Simulation summary

- CoCp(CO)2 adsorbed on bare Ir(111), adsorbed without dissociation, 0.98/nm²: r2SCAN+rVV10 (remark: partly dissociated, with a bond stretched by over 18%; at best metastable, as a reacted form is lower in r2SCAN+rVV10) net QTAIM charge of the adsorbate -0.27 e, Φ(with adsorbate) − Φ(without adsorbate) -1.00 eV
- ring-C6 adsorbed on Rh(111), ring-C6: a ring of bare carbon atoms: rev-vdW-DF2 net atoms-in-molecules (AIM) charge of the adsorbate -0.94 e, work-function difference between the surface with and without the adsorbate, one adsorbate per 1.01 nm² -0.01 eV, highest harmonic wavenumber of the adsorbate 1149 cm^-1
- H₂ adsorbed on Mo(110) already carrying 7.1 F adatoms per square nanometre, supercell area of 1.12 nm²: rev-vdW-DF2 (remark: the layer rearranges into a higher form than its reference, and a lower one may exist) net atoms-in-molecules (AIM) charge of the adsorbate -0.09 e, change in surface work function after adsorption -0.09 eV, highest harmonic wavenumber of the adsorbate 2709 cm^-1
- GaMe3 adsorbed on fluorinated β-Ga2O3(010), with 2.9 terminal F and 8.7 bridging F per nm², adsorbed without dissociation, 0.73/nm²: r2SCAN+rVV10 (remark: partly dissociated, with a bond stretched by over 18%; the surface is metastable, as it has a lower form; at best metastable, as a reacted form is lower in r2SCAN+rVV10) net QTAIM charge of the adsorbate 0.37 e, adsorption-induced vacuum level shift -1.23 eV
- HfCp(NMe2)3 adsorbed on α-cristobalite SiO2(101) with 2.4 OSiMe3 and 2.4 OH per nm², adsorbed without dissociation, 0.61/nm²: r2SCAN+rVV10 (remark: distant slab atoms move, so it may depend on the cell's size; one of several forms of this termination) net QTAIM charge of the adsorbate 0.01 e, adsorption-induced vacuum level shift 0.09 eV
- cyclo[C(C(CH2)(CH3))CHCHC(CH2)CHCH] adsorbed on Ru(0001): rev-vdW-DF2 net atoms-in-molecules (AIM) charge of the adsorbate -0.77 e, work-function difference between the surface with and without the adsorbate, one adsorbate per 1.59 nm² -0.97 eV, highest harmonic wavenumber of the adsorbate 3087 cm^-1
- pyridine adsorbed on chlorinated rutile TiO2(110), with 2.6 terminal Cl and 2.6 bridging Cl per nm², adsorbed without dissociation, 0.87/nm²: r2SCAN+rVV10 net QTAIM charge of the adsorbate 0.13 e, adsorption-induced vacuum level shift -1.00 eV
- TiCl₄* on bixbyite Y₂O₃(111) fluorinated to 9.3 F per nm², adsorbed without dissociation, 0.52/nm²: r2SCAN+rVV10 (remark: one of several forms of this termination) net QTAIM charge of the adsorbate -0.39 e, adsorption-induced vacuum level shift 0.79 eV
- Ni(CH3CH(CH3)NC(CH3)NC(CH3)CH3) adsorbed on Ni-terminated δ-Ni2Si(100) (axes b < a < c): rev-vdW-DF2 net atoms-in-molecules (AIM) charge of the adsorbate -0.21 e, work-function difference between the surface with and without the adsorbate, one adsorbate per 1.57 nm² -1.01 eV, highest harmonic wavenumber of the adsorbate 3069 cm^-1
- butanal adsorbed on bare α-MoO3(010), adsorbed without dissociation, 0.77/nm²: r2SCAN+rVV10 net QTAIM charge of the adsorbate 0.04 e, adsorption-induced vacuum level shift -0.84 eV
- Ti(N(CH3)2)2Cp adsorbed on Al-terminated γ-TiAl(110): rev-vdW-DF2 net atoms-in-molecules (AIM) charge of the adsorbate -0.68 e, work-function difference between the surface with and without the adsorbate, one adsorbate per 1.83 nm² -0.66 eV, highest harmonic wavenumber of the adsorbate 3161 cm^-1
- Ti(CH₃CH(CH₂)CH₃)I3 on the Al termination of Al₃Ti(110): rev-vdW-DF2 net atoms-in-molecules (AIM) charge of the adsorbate -1.52 e, work-function difference between the surface with and without the adsorbate, one adsorbate per 1.4 nm² 0.02 eV, highest harmonic wavenumber of the adsorbate 2997 cm^-1
- Pt(MeCp)Me3 adsorbed on amorphous Al2O3 with 7.2 F per nm², adsorbed without dissociation, 0.90/nm²: r2SCAN+rVV10 (remark: one small patch, and a learned potential made the glass; the surface is metastable, as it has a lower form) net QTAIM charge of the adsorbate 0.08 e, adsorption-induced vacuum level shift -0.96 eV
- SiF₄ on unpassivated AlN(101̄0), adsorbed without dissociation, 1.08/nm²: r2SCAN+rVV10 (remark: at best metastable, as a reacted form is lower in r2SCAN+rVV10) net QTAIM charge of the adsorbate -0.10 e, adsorption-induced vacuum level shift -0.63 eV
- trimethyl(pyrrolidino)silane adsorbed on bare TiN(100), adsorbed without dissociation, 0.86/nm²: r2SCAN+rVV10 net QTAIM charge of the adsorbate -0.08 e, Φ(with adsorbate) − Φ(without adsorbate) -0.74 eV
- AlI₄ adsorbed on the Al-terminated θ-CuAl₂(001) surface: rev-vdW-DF2 (remark: an adsorbate has partly split; some starts fell apart, so it may be short-lived) net atoms-in-molecules (AIM) charge of the adsorbate -1.98 e, work-function difference between the surface with and without the adsorbate, one adsorbate per 1.46 nm² 0.51 eV, highest harmonic wavenumber of the adsorbate 274 cm^-1
- AlMe3 adsorbed on bare amorphous HfO2, adsorbed without dissociation, 0.84/nm²: r2SCAN+rVV10 (remark: one small patch, and a learned potential made the glass) net QTAIM charge of the adsorbate 0.19 e, adsorption-induced vacuum level shift -0.12 eV
- Ti(OiPr)4 adsorbed on bare monoclinic ZrO2(-111), coverage 0.56 per nm², intact: r2SCAN+rVV10 (remark: at best metastable, as a reacted form is lower in r2SCAN+rVV10) net QTAIM charge of the adsorbate -0.04 e, adsorption-induced vacuum level shift -1.19 eV
- Ni(tmeda) adsorbed on Ni/Si-terminated NiSi(111), tmeda: tetramethylethylenediamine: rev-vdW-DF2 net atoms-in-molecules (AIM) charge of the adsorbate -0.09 e, work-function difference between the surface with and without the adsorbate, one adsorbate per 1.16 nm² -1.91 eV, highest harmonic wavenumber of the adsorbate 3045 cm^-1
- AlCl₃ on freestanding 1L-MoSe₂, adsorbed without dissociation, 0.66/nm²: r2SCAN+rVV10 net QTAIM charge of the adsorbate -0.02 e, adsorption-induced vacuum level shift 0.64 eV
- AlCl₃ on bare C54-phase TiSi₂(001), adsorbed without dissociation, 0.64/nm²: r2SCAN+rVV10 (remark: the thin slab distorts; the surface is metastable, as it has a lower form; at best metastable, as a reacted form is lower in r2SCAN+rVV10; a bond of the surface opens) net QTAIM charge of the adsorbate -0.30 e, Φ(with adsorbate) − Φ(without adsorbate) 0.53 eV
- CF₂ on the bare copper (111) surface, adsorbed without dissociation, 1.14/nm²: r2SCAN+rVV10 net QTAIM charge of the adsorbate -0.39 e, Φ(with adsorbate) − Φ(without adsorbate) 0.09 eV
- Pt(MeCp)Me3 adsorbed on hydroxylated wurtzite ZnO(10-10), with 3.0 terminal OH, 3.0 bridging OH and 3.0 H2O per nm², coverage 0.75 per nm², intact: r2SCAN+rVV10 net QTAIM charge of the adsorbate 0.01 e, adsorption-induced vacuum level shift -0.21 eV
- GaEt3 adsorbed on Si(100)-(2×1), with one F on each dimer atom, adsorbed without dissociation, 0.85/nm²: r2SCAN+rVV10 (remark: at best metastable, as a reacted form is lower in r2SCAN+rVV10) net QTAIM charge of the adsorbate 0.06 e, adsorption-induced vacuum level shift -0.20 eV